Relaxed structures from a DFT study of one impact of a neutral 25 eV Ne atom on fluorinated monoclinic HfO2(-111), with 18.3 F per nm²; incident along the normal, on a line that passes 1.14 Å from F 1.0 Å above the top and 1.30 Å from Hf 0.5 Å below the top

They can include metastable forms, forms that only their symmetry keeps from distorting, and reference structures, such as a clean host or a free molecule. Many lattices were held, and may come from another functional. Learned potentials proposed many of the starting structures, and made any amorphous part.

A slab after an impact (48 F, 36 Hf, 1 Ne and 48 O atoms), relaxed in r2SCAN with the first 45 atoms held:
133
Lattice="11.8704 0 0 -4.9449 11.0328 0 0 0 24.8" pbc="T T F"
F 9.338 1.95 2.002
F 3.736 5.632 2
F -1.868 9.308 2
F 6.496 1.331 2.55
F 0.893 5.012 2.549
F 7.156 8.689 2.55
F 2.478 2.905 2.79
F 8.741 6.584 2.793
F 3.136 10.257 2.793
F -0.059 2.375 2.91
F 6.208 6.051 2.912
F 0.603 9.726 2.913
F 7.902 3.656 3.112
F 2.297 7.333 3.113
F -3.308 11.009 3.113
F 10.588 0.273 3.436
F 4.982 3.952 3.436
F -0.624 7.63 3.437
O 4.238 0.622 3.831
Hf 9.644 2.478 3.787
O -1.368 4.301 3.831
Hf 4.039 6.155 3.787
O 4.898 7.978 3.832
Hf -1.566 9.832 3.787
Hf 6.326 0.195 4.047
Hf 0.721 3.875 4.045
Hf 6.986 7.552 4.046
Hf 3.796 2.488 4.232
Hf -1.809 6.166 4.234
Hf 4.457 9.844 4.234
F 8.348 0.873 4.5
F 2.743 4.551 4.499
F -2.862 8.229 4.502
Hf 0.484 0.349 4.714
Hf 6.749 4.027 4.713
Hf 1.144 7.705 4.713
F 1.806 2.053 4.871
O 5.873 2.157 4.941
F 8.072 5.729 4.874
O 0.267 5.835 4.941
F 2.467 9.407 4.875
O 6.533 9.512 4.942
O -0.677 2.062 5.205
O 5.588 5.74 5.205
O -0.017 9.419 5.206
O 8.488 3.213 5.464
O 2.883 6.894 5.452
O -2.697 10.593 5.454
O 3.815 2.9 6.172
O -1.793 6.596 6.179
O 4.481 10.271 6.205
O 6.616 0.199 6.51
O 0.989 3.901 6.472
O 7.265 7.587 6.527
O 0.227 0.248 6.77
O 6.464 3.91 6.829
O 0.863 7.605 6.831
Hf 5.524 1.965 7.101
Hf -0.137 5.678 7.144
Hf 6.126 9.322 7.147
O 4.845 7.756 7.235
O 4.195 0.439 7.294
Hf -0.295 2.369 7.276
O -1.426 4.103 7.25
Hf 5.969 5.999 7.301
Hf 0.372 9.681 7.293
Hf 8.52 3.452 7.531
O 4.023 5.346 7.525
Hf 2.919 7.131 7.504
O -1.598 9.068 7.503
Hf -2.683 10.853 7.498
O 9.663 1.664 7.585
Hf 2.748 3.79 7.695
Hf -2.826 7.482 7.729
Hf 8.394 0.081 7.803
O 1.73 1.882 7.999
O 8.002 5.512 7.959
O 2.434 9.173 7.988
O 7.261 1.874 8.379
O 1.621 5.567 8.366
O -3.98 9.322 8.426
O 4.435 2.844 8.645
O -1.185 6.516 8.7
O 5.051 10.034 8.784
Ne 11.607 0.559 8.974
O 0.466 10.01 9.309
O -0.204 2.846 9.384
O 5.983 6.362 9.352
O 8.84 3.717 9.632
O 3.226 7.304 9.63
O 2.44 0.09 9.697
O 8.574 7.294 9.789
O 2.423 3.632 9.855
F 6.404 3.776 9.943
O 3.03 10.942 9.937
Hf 7.706 5.471 10.047
Hf 1.428 1.895 10.133
Hf 2.109 9.089 10.067
F 0.777 7.375 10.214
F 5.505 1.251 10.353
O -1.461 8.933 10.456
Hf 4.461 3.26 10.599
F -0.119 5.105 10.635
Hf 2.022 5.603 10.636
Hf -3.477 9.277 10.606
Hf 7.579 1.939 10.719
O 9.686 1.538 10.821
Hf -1.298 7.016 10.794
F 6.279 8.679 10.832
O 4.096 5.148 10.943
Hf 4.991 10.623 10.919
F -4.754 10.955 10.984
Hf -1.442 3.403 11.131
Hf 4.848 6.999 11.146
Hf -0.697 10.714 11.087
F 3.213 1.816 11.415
F 9.38 5.432 11.397
F 3.799 9.006 11.396
F 6.634 5.898 11.701
F 0.98 9.529 11.687
F 0.344 2.312 11.762
F 5.806 2.882 12.019
F 8.359 3.315 11.981
F 2.716 6.96 11.975
F -3.08 7.913 12.054
F -2.548 10.414 12.091
F 7.509 0.777 12.226
F 1.796 4.542 12.206
F -0.385 7.024 12.458
F 4.701 0.28 12.816
F 5.313 10.539 12.777
F -1.179 3.855 12.945
F 5.105 7.371 12.976
